First-principles data

| Compound | Space group | System | Functional | Remark | Result |
|---|---|---|---|---|---|
| trigonal Mo3VS6Se2 | P3m1 | neutral sulfur-on-selenium antisite defect (S_Se) (site 1 of 2), 36-atom simulation cell | HISS | - | net spin magnetisation per cell 3.123 μB; maximum site-projected spin moment 1.191 μB |
| monoclinic InAl2GaBP5 | Cm | - | GFN1-xTB (tight binding) | doubtful: it includes the strain energy of another functional's geometry | E_mix (ref. InGa3BP5 and InAl3BP5, both R3m) -23.99 meV atom⁻¹ |
| rhombohedral SrTl2S2 | R-3m | - | rVV10 | - | B0 30 GPa |
| orthorhombic Li5NBr2(0 1 0) surface | Immm | 14.9 Å thick | HSE06 hybrid DFT | - | theoretical lowest direct band-gap energy E_dir 2.209 eV |
| monoclinic BaAs3(0 1 0) surface | P21/c | 7.8 Å thick | r2SCAN meta-GGA | - | E_vac − E_CBM 3.84 eV |
| MgScCu2 | Fm-3m | Sn substituting for Mg, 1 in 8 | PET-OMAD-S (machine-learned potential) | - | substitution energy E_sub -0.90 eV |
| rhombohedral Y4Ag2InGa(11-20) surface | R-3m | 12.8 Å thick | DFT (PBEsol) | - | near-Fermi-level density of states (DOS, window half-width ≈ 0.2 eV) 0.836 states/eV per atom |
| Hf2VS3Se3 | P1 | neutral Se vacancy (site 2 of 3), 36-atom cell | rVV10 | - | mean radial displacement of the defect's first coordination shell (positive outward) 0.374 angstrom; maximum change in position of a host atom 0.416 angstrom |
| monoclinic Tl2Cu2HfSe4(0 1 0) surface | C2/m | 7.7 Å thick | HSE06 hybrid DFT | - | ionization energy 5.61 eV |
| trigonal Pt2Ni3Sn4 | P3m1 | neutral nickel-on-platinum antisite defect (Ni_Pt) (8-fold site), 36-atom simulation cell | r2SCAN meta-GGA | - | mean radial displacement of the defect's first coordination shell (positive outward) -0.071 angstrom; maximum change in position of a host atom 0.079 angstrom |
| gamma TiAl | - | vanadium dopant on a titanium site, site fraction 1/16 | r2SCAN meta-GGA | - | unit cell dimension a 2.802 angstrom; c-axis length 4.058 angstrom; average nearest-neighbor distance at the 12-coordinate dopant site 2.796 angstrom; relative change in volume per atom -0.802 % |
| Ga4TeSe2S | P3m1 | - | DFT-LDA | - | theoretical maximum bandgap in the neighbourhood of the Fermi energy 0.593 eV; theoretical energy separation between the highest filled and lowest empty states 0.593 eV |
| orthorhombic SrO2(1 0 0) surface | Immm | 6.3 Å thick | r2SCAN+D3(BJ)-ATM | - | E_vac − E_CBM 1.23 eV |
| monoclinic SrRuSi2 | P21/m | - | r2SCAN meta-GGA | - | heat of formation -0.62 eV atom⁻¹ |
| La4SbSe2S | Fmmm | - | DFT (PBEsol) | - | near-Fermi-level density of states (DOS, window half-width ≈ 0.4 eV) 0.535 states/eV per atom; E_mix (ref. La4SbSe3 and La4SbS3, both Pmmm) 8.823 meV atom⁻¹ |
| InAu2SbBi2 | Cm | - | DFT (PBEsol) | - | theoretical E_gap 0.00 eV |